With SOGGA, we obtain for Co1 Ni3 Ru6 [P4mm] (ε_biax = -1.2% in the (001) plane) (remark: doubtful) a largest spin moment on one atom of 0.755 μB.
With HSE12s, we obtain for O6 Pb2 Ru1 Ta1 [P4/mmm] a largest spin moment on one atom of 0.815 μB.
With GGA-PBEsol, we obtain for Gd2 S2 Te1 [P-3m1] (in the Ac₂S₂Te lattice) a largest spin moment on one atom of 6.761 μB.
Calculations on wurtz-kesterite Ag₂FeSiS₄ (magnetic configuration: parallel) with HSE yield a largest spin moment on one atom of 3.459 μB.